Simulation summary

Au3In3S3TeSe2 in Cm by hybrid DFT (HSE06) (remark: doubtful: this method may have relaxed the cell to another structure than the given one) → ΔHf -0.29 eV/atom